First-principles data

Formula & Symmetry & System & Functional & Result \\
\hline
SnZrTeSSe$_2$ & - & 2D sheet & PBEsol & lattice constant a 3.695 Å; lattice constant b 6.732 Å; mean distance to the nearest neighbour 2.648 Å; height between the outermost atoms 3.542 Å; mean distance from Zr to its 6 nearest neighbours 2.733 Å \\
MgCdS$_2$ & P3m1 & S-site Te (next to 1 Cd and 3 Mg), substitution level 1/18 & r²SCAN & lattice constant a 4.121 Å; lattice constant c 6.670 Å; mean distance from the doped site to its 4 nearest neighbours 2.743 Å; change in volume per atom 2.121 % \\
HfTiV2O8 & Pm & - & PBEsol & lattice constant a 5.850 Å; lattice constant b 3.795 Å; lattice constant c 8.966 Å; β of the conventional cell 90.66 ° \\
Si5C & I-4m2 & N substituting for C, 1 in 5 & PBEsol & lattice constant a 3.587 Å; lattice constant c 15.23 Å; mean distance from the doped site to its 4 nearest neighbours 2.051 Å; change in volume per atom -0.180 % \\
CaIn2O4 & Fd-3m & - & PBEsol & lattice constant a 9.278 Å \\
15R-SiC & R3m & B substituting for C (site 4 of 5), 1 in 20 & LDA & lattice constant a 3.064 Å; lattice constant c 37.77 Å; mean distance from the doped site to its 4 nearest neighbours 1.933 Å; change in volume per atom 1.074 % \\
L11 PtPd & - & - & PBEsol & lattice constant a 2.747 Å; lattice constant c 13.53 Å; density 17.00 g/cm³; mean distance to the nearest neighbour 2.747 Å; shortest distance between two atoms 2.747 Å \\
MgAg2 & - & (001) film, about 10 Å thick ({0001} on the underlying hexagonal axes) & PBEsol & lattice constant a 4.927 Å; lattice constant b 8.802 Å; mean distance to the nearest neighbour 2.823 Å; height between the outermost atoms 7.370 Å \\